Simulation summary

When TiRuO4 (Pmn21) (-2.25% strain applied along the [001] axis) is calculated with DFT-PBEsol, the longest center-to-vertex distance in the O coordination polyhedron is 1.978 Å and the average transverse strain is 0.920 %. We ran DFT-PBE on ordered AlTa0.5Nb0.5O4 (Cm) (+2% biaxial strain parallel to (010)) and found that its longest center-to-vertex distance in the O coordination polyhedron is 2.253 Å and its strain perpendicular to the (010) plane is -1.298 %. When Ga2TiO5 (C2/c) (+1.6% strain applied along the [010] axis) is calculated with DFT-PBE, the longest center-to-vertex distance in the O coordination polyhedron is 2.147 Å and the average transverse strain is -0.549 %. We ran DFT-PBE on Sc3AlO6 (Cm) (+1.6% strain applied along the [010] axis) and found that its longest center-to-vertex distance in the O coordination polyhedron is 2.375 Å and its average transverse strain is -0.314 %.